Simulation summary

Formula, Space group, Case, Theory, Theoretical energy band gap [eV], experiment
half-Heusler LiZnAs, F-43m, -2% uniaxial strain along [110], WC, 0.56, unstrained LiZnAs (F-43m): band gap 1.5 eV (direct)
rhombohedral Ag2HfI6, "R-3, no. 148", with the lattice vectors of Na2HfI6, DD-r2SCANH, 3.00, -